Calculated properties

PBEsol ΔSCF on r²SCAN+rVV10 geometries predicts that a surface Zr atom (bonded to 6 O, and to N of the adsorbate; 1.0 Å below the adsorbate-free surface's top heavy atom) beside the adsorbed product of the step O-H* + O-Hf(C5H5)(NMe2)2* → (O)2Hf(C5H5)(NMe2)* + HNMe2 (earlier: HfCp(NMe2)3 binds at O-H and loses NMe2 as HNMe2) on hydroxylated monoclinic ZrO2(001), with 7.5 bridging OH per nm² (coverage 0.93 per nm²) (remark: its lab check passed, but had no case like this; the product may have lower forms; less sure for a transition metal in a compound) has a zirconium 3d5/2 core-electron binding energy shift (ΔCEBE) from the same level in the substrate of -0.09 eV.